Computed values

When the reaction Ir(MeCp)(cod)* → Ir(cyclo[C(CH2)CHCHCHCH])(cod)* + H* on Ir(211) precovered with 1.1 (MeCp) per nm² (1.82 nm² cell, cod: 1,5-cyclooctadiene) is calculated with rev-vdW-DF2 (remark: this method missed its lab check on clean surfaces' barriers; an adsorbate's ring lies on the surface, and has nearly left its metal), the activation energy from the adsorbed reactant is 0.29 eV.
When the elementary step H2O* → OH* + H* on I-covered Mo(110) with 6.2 preadsorbed I atoms per nm² (1.12 nm² cell) is calculated with RPBE//rev-vdW-DF2, the activation energy from the adsorbed reactant is 0.75 eV, the E_a,rev (from separately adsorbed products) is 1.65 eV and the coverage-induced shift of the transition-state energy from its clean-surface value, both relative to the gas phase is 0.57 eV.
We ran r2SCAN+rVV10//rev-vdW-DF2 on CHCHCCHC* → CHCHCCH* + C* on Rh(100) (remark: the same calculation in rev-vdW-DF2 missed its lab check) and found that its activation energy from the adsorbed reactant is 1.03 eV.
We ran optB88-vdW//rev-vdW-DF2 on the reaction Al(N(CH3)2)3* → Al(N(CH3)2)2* + N(CH3)2* on Al/Ni-terminated NiAl(110) precovered with 3.0 (Cp) per nm² (1.64 nm² cell) (remark: the same calculation in rev-vdW-DF2 missed its lab check on clean surfaces' barriers; the layer rearranges into a higher form than its reference, and a lower one may exist) and found that its activation energy from the adsorbed reactant is 0.68 eV and its TS energy vs. gas-phase reactant is -0.39 eV.
We ran RPBE//rev-vdW-DF2 on the reaction CH3OH* → CH3* + OH* on Ru(0001) precovered with 1.3 dmpd per nm² (1.59 nm² cell, dmpd: 2,4-dimethylpentadienyl) (remark: a structure isn't fully relaxed) and found that its activation energy from the adsorbed reactant is 1.49 eV, its E_a,rev (from separately adsorbed products) is 1.94 eV and its TS energy vs. gas-phase reactant is 1.54 eV.
When dissociation of adsorbed CH3N(CH3)CH2CH2NCH3 into CH3N(CH3)CH2CH2NCH2* and H* on Al-terminated Ni2Al3(10-11) is calculated with rev-vdW-DF2 (remark: this method missed its lab check; the barrier may be too low, as DFT didn't follow the whole path), the activation energy from the adsorbed reactant is 1.08 eV.